Hf5 N5 Zr1 (space group C2/m, no. 12), Ni in dilute solid solution; r2SCAN; solution energy of Ni on the N site: 1.55 eV; enthalpy of solution of Ni substituting for N at the solubility limit: 2.38 eV; volume change per Ni atom substituting for N: 11.5 Å^3